DFT results

DFT (LDA) gives Al4Rh3Ru (P4/mmm) a lowest zone-center optical phonon frequency (negative if imaginary) of 145.3 cm^-1.

DFT-r2SCAN predicts that orthorhombic dinickel silicide (uniaxial [010] strain of +1%) has a longest Si–neighbour distance in the first coordination sphere of 2.669 Å and an average transverse strain of -0.373 %.

DFT-HSE06 gives FeGe2LuZr (C2/m) a theoretical band-gap energy of 0.0 eV.

MACE-MPA-0 (machine-learned potential) predicts that FeNi5V2 (Cmmm) has a volume per atom of 11 Å³/atom.

DFT-HSE06 gives CdCrRh2 (P4/mmm) (remark: doubtful: a missing or small moment may come from starting with too little spin, or none) a volume per atom of 14 Å³/atom.

SevenNet-0 (machine-learned potential) predicts that Ag8In2Sb (C2/m) has a volume per atom of 21 Å³/atom.

mBEEF predicts that S5TaW (C2/c) has a density of states N(E) averaged over approximately EF ± 0.4 eV of 0.494 states/eV per atom.

DFT-r2SCAN gives AlGaS3 (Pmm2) (at the lattice parameters of AlGaSe3) a conduction-band effective mass of 0.37 m₀.

BEEF-vdW predicts that MoNTa (P4/nmm) (at 3 gigapascals) has a density of states N(E) averaged over approximately EF ± 0.2 eV of 0.271 states/eV per atom.

DFT-r2SCAN gives RuTa8 (I4/mmm) ((100) in-plane biaxial strain of -1.5%) a lattice parameter c of 3.199 Å, a D_calc of 16.56 g/cm³, a mean nearest-neighbour (NN) spacing of 2.797 Å, a minimum first-shell distance around Ta of 2.779 Å, a longest Ta–neighbour distance in the first coordination sphere of 3.380 Å and an out-of-plane strain ε⊥ for the (100) orientation of 1.694 %.

DFT-HSE06 predicts that Ga2HfRu (Cmcm) has a theoretical band-gap energy of 0.0 eV.

MS-B86bl gives Pd8Ta (I4/mmm) a theoretical band-gap energy of 0.0 eV.

DFT-r2SCAN gives K2MoOCl5 (I4mm) (-2% uniaxial strain along [100]) (remark: doubtful) a conduction-band effective mass of 1.86 m₀.

DFT-r2SCAN gives Nb2SeS (Fmm2) a volume per atom of 17 Å³/atom.

DFT-PBEsol predicts that Li2Nb6O30Ti7 (P3) (uniaxial [1-100] strain of -1.5%) has a volume per atom of 12 Å³/atom.

DFT-r2SCAN predicts that Hf4TlGaN2 (P-6m2) has a ΔHf of -1.2 eV per atom.

r2SCAN+D3(BJ) predicts that Xe (Im-3m) (at 4.5 GPa) has a volume per atom of 42 Å³/atom.

DFT-HSE06 predicts that Pb6S2SeTe3 (Pmmm) has a theoretical direct band gap of 0.502 eV.

PET-OMat-S (machine-learned potential) gives Ba2Au4InSi3 (P-4m2) a bulk modulus of 72 GPa.

r2SCAN+D3(BJ)-ATM predicts that C18H10Cl2O2Te2 (P-1) has a conduction-band effective mass of 3.08 m₀.

DFT-PBEsol gives Hf3SnO2 (C2/m) a density of states N(E) averaged over approximately EF ± 0.4 eV of 0.385 states/eV per atom, a Voigt–Reuss–Hill shear modulus of 77.07 GPa, an E_VRH of 198.6 GPa, a νH of 0.288, an aggregate compressional wave velocity VP of 4.605 km/s and a polycrystalline shear wave velocity of 2.511 km/s.

evGW@r2SCAN predicts that ordered Cd0.4Zn0.6Se0.6Te0.4 (R3m) has a theoretical band-gap energy of 1.2 eV.

DFT-r2SCAN gives Ta2RuPt (Cmmm) (-1.6% uniaxial strain along [001]) a longest Pt–neighbour distance in the first coordination sphere of 2.908 Å and an average transverse strain of 0.594 %.

DFT-PBEsol predicts that Mo3Nb5 (P4/mmm) (uniaxial [001] strain of -0.8%) has a density of states N(E) averaged over approximately EF ± 0.2 eV of 0.774 states/eV per atom, an elastic strain energy of 1.065 meV per atom and a longitudinal stress in uniaxial tension (+) or compression (−) of -2.347 GPa.

DFT-PBEsol gives CCaRu (P4/nmm) a density of states N(E) averaged over approximately EF ± 0.2 eV of 0.446 states/eV per atom, a Voigt–Reuss–Hill shear modulus of 39.53 GPa, an E_VRH of 96.18 GPa, an elastic modulus C11 of 169.4 GPa, an elastic modulus C12 of 55.49 GPa and an elastic modulus C13 of 16.20 GPa.

TASK gives C12H12S4 (P21/c) (at 2 GPa) (remark: doubtful) a conduction-band effective mass of 6.29 m₀.

r2SCAN+SOC predicts that BiLa2Te (Pmmm) has a density of states N(E) averaged over approximately EF ± 0.4 eV of 0.525 states/eV per atom and an E − E(I41/amd ordering) of 0.431 meV per atom.

MS2 gives Al4As4SZn (R3m) ((0001) in-plane biaxial strain of -3.6%, no out-of-plane cell relaxation) a direction-averaged hole mass mh (harmonic mean) of 0.377 m₀.

PBEsol+SOC predicts that Co2Ir2Ru (P-3m1) (parallel (FM) spin order) has a largest local magnetic moment (spin contribution) of 1.613 Bohr magnetons and a maximum absolute m_orb over all atomic sites of 0.086 Bohr magnetons.

MACE-MPA-0 (machine-learned potential) predicts that Ag2Ni5Sb (I4/mmm) has an elastic modulus C44 of 75.99 GPa, a νH of 0.329, an aggregate compressional wave velocity VP of 4.694 km/s, a polycrystalline shear wave velocity of 2.370 km/s and a Debye temperature from elastic constants of 331.5 K.

rev-vdW-DF2 predicts that S3SeTaW (R3m) has a ΔHf of -1.0 eV per atom.

N12 predicts that TaNb2Mo3 (I4/mmm) (I4/mmm order with 56% unlike pairs) (remark: doubtful: it includes the strain energy of another functional's geometry) has an E − E(P4/mmm ordering) of 0.590 meV per atom.